Computed values

## yttrium monocarbide (YC) (space group C2/m)
DFT-r2SCAN results
spread of the superconducting gap over the Fermi surface in r2SCAN, with any correction for spin-orbit coupling: 105 %
London penetration depth without defects in r2SCAN, with any correction for spin-orbit coupling: 81 nm
coherence length without defects in r2SCAN, with any correction for spin-orbit coupling: 106 nm
product of λ and the phonons' mean square energy in r2SCAN, with any correction for spin-orbit coupling: 754 meV²
logarithmic mean energy of the phonons that couple in r2SCAN, with any correction for spin-orbit coupling: 21.0 meV

## CdGaAsS (space group Pmm2)
DFT-r2SCAN results
formation energy: -0.61 eV/atom

## Sc2ZrN3 (space group Immm)
r²SCAN+rVV10, from the optical spectrum results
plasma energy of the free electrons: 5.66 eV

## Hf4CN3 (space group Pm-3m)
r²SCAN, from the Fermi surface results
mean plasma frequency: 7.53 eV

## ZnI2 (space group Ibam), (010) surface
r²SCAN+rVV10 results
ionization energy: 6.51 eV

## Pb4AsP3 (space group R-3)
AMSET without the carriers' screening of phonons (r²SCAN's bands fitted to HSE06's, with spin-orbit coupling) results
Seebeck coefficient with 10¹⁹ holes per cm³ at 600 K by AMSET: 503 μV/K
rate at which polar phonons scatter holes in the pure crystal at 600 K: 40.2 per ps

## calcium monophosphide (CaP) (space group P6̄2m)
DFT-r2SCAN results
theoretical band gap: 0.61 eV

## Li₂ThS₃ (space group C2/m)
DFT-r2SCAN results
density: 4.43 g/cm³
energy above competing phases: 38 meV/atom
cohesive energy: 4.87 eV/atom

## CaMgCoH₆ (space group F4̄3m)
DFT-r2SCAN results
net magnetic moment: 0.00 μB/atom

## Pb₄HfTiO₈ (space group P4̄b2)
DFT-r2SCAN results
theoretical Kane energy of the transition across the least direct gap: 0.04 eV

## NiSc₆N₄ (space group I4/mmm)
DFT-r2SCAN results
formation energy: -1.67 eV/atom

## PdAsP (space group Cc), (100) surface
DFT-r2SCAN results
remark: may be polar
surface energy: 0.97 J/m2

## MnScGaS4 (space group Pnma)
DFT-r2SCAN results
bulk modulus: 71 GPa

## Nb5Ni4P4 (space group I4/m)
r²SCAN+rVV10 results
volume: 13.2 Å³/atom

## LiLaGaNbN₄ (space group P3₁)
an independent-particle absorption spectrum (r²SCAN, shifted to HSE06's gap) results
theoretical height of the onset of absorption above the band gap: 0.36 eV
birefringence at 589 nm: 0.009
refractive index at 589 nm: 2.60

## Sr₃SnI₂ (space group Fddd)
AMSET without the carriers' screening of phonons (r²SCAN's bands fitted to HSE06's, with spin-orbit coupling) results
share of polar phonons in the pure crystal's scattering of electrons at 900 K: 95 %
ratio of the best axis's peak power factor with electrons at 900 K by AMSET to the worst axis's at that doping: 1.3
peak power factor with electrons at 900 K by AMSET along the best axis: 15.1 μW/(cm K²)
conductivity with 10¹⁹ electrons per cm³ at 900 K by AMSET: 21 S/cm
mobility with 10¹⁹ electrons per cm³ at 900 K by AMSET: 13 cm²/(V s)

## Hf₅IrBi₂ (space group I4/mcm)
DFT-r2SCAN results
net magnetic moment: 0.00 μB/atom

## rutile MnF2 (space group P42/mnm)
DFT-r2SCAN results
formation energy: -2.89 eV/atom
lab value: formation enthalpy = -189 kcal/mol (298 K)

## Fe₃Pt (space group Immm)
phonons alone in PBEsol, with the spins held in order, at 300 K results
phonon-limited resistivity at 300 K: 4.17 μΩ cm
phonon-limited mean free path of electrons at 300 K: 41.1 nm

## BaBi₂Si₃O₉(TeO₃) (space group P2₁3)
DFT-r2SCAN results
shear modulus: 52 GPa
Young's modulus: 125 GPa

## Li₃(O₂)F (space group P6₃/mmc)
rev-vdW-DF2 results
formation energy: -2.04 eV/atom

## SiTe2 (space group Fdd2)
DFT-HSE06 results
volume: 40.0 Å³/atom

## (112̄4)-oriented CsAgSe surface (space group P6₃/mmc)
r²SCAN+rVV10 results
ionization energy: 3.68 eV

## HfSi₂O₆ (space group C2/c)
G0W0@r²SCAN (with r²SCAN's spin-orbit coupling added) results
theoretical least direct gap by G0W0 with spin-orbit coupling: 9.00 eV
theoretical excess of the least direct gap over the band gap by G0W0 with spin-orbit coupling: 0.04 eV